Computed values

Calculations on B substituting for C (site 2 of 4) in Ta5Nb2C7 (R-3m) (4.76% B) with DFT-PBEsol yield an electronic density of states near the Fermi level (within about 0.4 eV) of 0.323 states/eV per atom.